DFT results

crystal  space group  system  theory  remark  result
distorted 1T-NbTe2  -  under biaxial strain of -1.5% in the (100) plane  HLE17  -  average DOS within approximately ±0.2 eV of the Fermi level 0.472 states/eV per atom
CaNi2Ga  P63/mmc  -  r2SCAN meta-GGA  -  average DOS within approximately ±0.2 eV of the Fermi level 0.604 states/eV per atom
Si  Pm-3m  under biaxial strain of +1.5% in the (001) plane  DFT-LDA  -  average DOS within approximately ±0.2 eV of the Fermi level 0.438 states/eV per atom; mean Fermi speed 13.04 10⁵ m/s
Ti3Ta3Si4  Amm2  -  optB88-vdW  -  average DOS within approximately ±0.2 eV of the Fermi level 0.349 states/eV per atom
LiPd2Sb  Fm-3m  cell parameters taken from YPd2Sb  r2SCAN meta-GGA  -  average DOS within approximately ±0.2 eV of the Fermi level 0.478 states/eV per atom; mean Fermi speed 6.927 10⁵ m/s
La4AsPTe2  Pmm2  -3% biaxial (001) strain at constant perpendicular cell length  HSE06 hybrid DFT  -  average DOS within approximately ±0.2 eV of the Fermi level 0.258 states/eV per atom; strain energy per atom 29.40 meV per atom; mean in-plane stress (negative in compression) -5.392 GPa
Co2IrPd  P21/m  -  EV93  -  average DOS within approximately ±0.2 eV of the Fermi level 1.048 states/eV per atom; spin polarization near the Fermi level -32.86 %; largest atomic spin magnetic moment 1.919 μ_B
CeAu2P2  I4/mmm  -  DFT-LDA  -  average DOS within approximately ±0.2 eV of the Fermi level 1.188 states/eV per atom
Ni3CdAl2  P4/mmm  -  r2SCAN meta-GGA  -  average DOS within approximately ±0.2 eV of the Fermi level 0.462 states/eV per atom
WFe3Si2  P4/mmm  at 6 GPa  r2SCAN+rVV10  -  average DOS within approximately ±0.2 eV of the Fermi level 0.393 states/eV per atom
CaCuOSe  P4/nmm  -  r2SCAN meta-GGA  -  average DOS within approximately ±0.2 eV of the Fermi level 0.871 states/eV per atom
MoMnFeAl  F-43m  -  r2SCAN meta-GGA  -  average DOS within approximately ±0.2 eV of the Fermi level 0.293 states/eV per atom; mean Fermi speed 2.099 10⁵ m/s; Hill shear modulus 141.1 GPa; E_VRH 355.4 GPa; stiffness matrix element C11 428.4 GPa; stiffness matrix element C12 154.3 GPa
Sr2RuAlO6  Fm-3m  -  WC  not the ground state  average DOS within approximately ±0.2 eV of the Fermi level 0.319 states/eV per atom; spin polarization near the Fermi level 12.07 %; largest atomic spin magnetic moment 1.480 μ_B
W3Ta7  C2/m  cell parameters taken from Nb3Ta7  r2SCAN+rVV10  -  average DOS within approximately ±0.2 eV of the Fermi level 0.955 states/eV per atom
Sc4AuAg2Al  R-3m  cell parameters taken from Sc4AuAg2In  r2SCAN+SOC  -  average DOS within approximately ±0.2 eV of the Fermi level 0.713 states/eV per atom
VCoSi  P-62m  -  OFR2  -  average DOS within approximately ±0.2 eV of the Fermi level 0.852 states/eV per atom; spin polarization near the Fermi level 19.76 %; largest atomic spin magnetic moment 0.585 μ_B
In4NAs3  Pmm2  under biaxial strain of +1.5% in the (001) plane  AM05  -  average DOS within approximately ±0.2 eV of the Fermi level 0.036 states/eV per atom
Ir2NbGe2  I4/mmm  -  vdW-DF2  -  average DOS within approximately ±0.2 eV of the Fermi level 0.644 states/eV per atom
WSiSe  P4/nmm  -  LDA (VWN)  -  average DOS within approximately ±0.2 eV of the Fermi level 0.389 states/eV per atom
HfTaW2Si4  Pmmm  -  DFT-LDA  -  average DOS within approximately ±0.2 eV of the Fermi level 0.548 states/eV per atom
Ca6Mg2CN  P4/mmm  under 1 GPa pressure  HSE06 hybrid DFT  -  average DOS within approximately ±0.2 eV of the Fermi level 0.660 states/eV per atom
PtCoNi  P3m1  -  DFT (PBEsol)  -  average DOS within approximately ±0.2 eV of the Fermi level 1.110 states/eV per atom; spin polarization near the Fermi level -65.53 %; largest atomic spin magnetic moment 1.911 μ_B
AmOBr  P4/nmm  -  rev-vdW-DF2+SOC  doubtful  average DOS within approximately ±0.2 eV of the Fermi level 1.201 states/eV per atom
Fe3Pd3Mn2  Pmmm  under biaxial strain of +1.6% in the (001) plane  r2SCAN meta-GGA  not the ground state  average DOS within approximately ±0.2 eV of the Fermi level 0.587 states/eV per atom; spin polarization near the Fermi level -57.34 %; largest atomic spin magnetic moment 3.984 μ_B; mean in-plane stress (negative in compression) 3.040 GPa